RPBE predicts that F at the Σ7 (321)[-111] symmetric tilt grain boundary in fcc Ir (1.21 solute atoms per nm²) (remark: the same calculation in r2SCAN missed its lab check) has a lowest segregation energy E_seg,min with respect to the most stable solute site in bulk Ir (negative if bound) of -1.54 eV.